We ran r2SCAN+rVV10 on Fe2 Ga3 In3 Sc8 (I4/mmm, tetragonal) (remark: doubtful: the cells may be in different spin or electronic states, so their differences needn't come from the stated change) and found that its energy of mixing ΔE$_{mix}$ (reference states: Sc$_{4}$FeGa$_{3}$ and Sc$_{4}$FeIn$_{3}$, both in space group P4/mmm) is 46.66 meV atom⁻¹.